DFT results

W(CH2)* on Si-terminated t-WSi2(112)
functional: r2SCAN+rVV10//rev-vdW-DF2
remark: the same calculation in rev-vdW-DF2 missed its lab check
formation energy relative to W(s), CH4(g) and H2(g): 1.56 eV

Cu(C2H5) adsorbed on Al-terminated theta-CuAl2(001)
functional: RPBE//rev-vdW-DF2
remark: the same calculation in rev-vdW-DF2 missed its lab check
formation energy relative to Cu(s), CH4(g) and H2(g): 1.70 eV

SiH3SiH2SiH2 on Si-terminated C54 TiSi2(111) with a preadsorbed titanium density of 17.6 × 10¹⁴ atoms/cm², 1.36 nm² cell
functional: rev-vdW-DF2
remark: this method missed its lab check on clean surfaces; the program warned about an electronic state; an adsorbed state may be short-lived
formation energy referenced to gas-phase SiH4 and H2: -2.51 eV
shift in adsorption energy vs. the clean surface (positive if weaker): -1.71 eV

BH adsorbed on Ir(211)
functional: r2SCAN+rVV10//rev-vdW-DF2
remark: the same calculation in rev-vdW-DF2 missed its lab check
formation energy referenced to gas-phase BH3 and H2: -2.78 eV

adsorbed cyclic CH2CH2CHCHCH on the Al3Sc(111) surface exposing both Al and Sc
functional: r2SCAN+rVV10//rev-vdW-DF2
remark: the same calculation in rev-vdW-DF2 missed its lab check
formation energy referenced to gas-phase CH4 and H2: 5.18 eV

N on O's site in amorphous In-Ga oxide (In:Ga = 2:1), at an O site originally bonded to Ga at 1.85 Å, In at 2.17 Å, In at 2.18 Å, Ga at 2.23 Å, Fermi level at the conduction band minimum, against ½N2 and ½O2
functional: HSE06 (relaxed in HSE06)
remark: a learned potential made the glass; not checked against measurements, and a related check on crystals missed; one site in one model
energy required to form the defect in charge state +1: 5.21 eV
energy required to form the defect in charge state 0: 4.71 eV
energy required to form the defect in charge state -1: 3.91 eV

Al(C2H5)F adspecies on the Al termination of RuAl(100)
functional: r2SCAN+rVV10//rev-vdW-DF2
remark: the same calculation in rev-vdW-DF2 missed its lab check
formation energy taking Al(s), CH4(g), HF(g) and H2(g) as the reference states: -0.85 eV

TiCl2 adsorbate on the Si termination of TiSi(210) (axis convention b < c < a)
functional: optB88-vdW//rev-vdW-DF2
remark: the same calculation in rev-vdW-DF2 missed its lab check
formation energy relative to Ti(s), HCl(g) and H2(g): -4.12 eV

Ni(iPr-amd) adsorbed on Al/Ni-terminated NiAl(110), iPr-amd: N,N'-diisopropylacetamidinate
functional: optB88-vdW//rev-vdW-DF2
remark: the same calculation in rev-vdW-DF2 missed its lab check
formation energy taking Ni(s), CH4(g), NH3(g) and H2(g) as the reference states: 5.81 eV

RhO(cod) adsorbed on Rh(111), cod: 1,5-cyclooctadiene
functional: rev-vdW-DF2
remark: this method missed its lab check
formation energy taking Rh(s), CH4(g), H2O(g) and H2(g) as the reference states: 7.08 eV

one added water molecule (whole or as two hydroxyls) in amorphous Ga-Zn oxide (Ga:Zn = 1:5), at a site beside a void where it rests at charge 0 as two hydroxyls, with O bonded to Zn at 1.94 Å, Zn at 2.01 Å, Zn at 2.36 Å, and O bonded to Zn at 2.12 Å, Zn at 2.13 Å, Zn at 2.14 Å, Fermi level at the conduction band minimum, against water vapour
functional: HISS
remark: a learned potential made the glass; not checked against measurements, and a related check on crystals missed; without dispersion; one site in one model
energy required to form the defect in charge state 0: -1.67 eV

extra H atom at an interstitial site near the amorphous Al2O3/amorphous InGa3Zn2O8 interface, 0.6 Å into the amorphous InGa3Zn2O8 from interface 1, bonded to 1 O at charge +1, bonded to 1 Ga + 1 Zn at charge -1, Fermi level at the VBM of amorphous InGa3Zn2O8, against H2 molecules
functional: DFT (r2SCAN)
remark: one site in one model; not checked against measurements
formation energy of the +1 charge state: -2.83 eV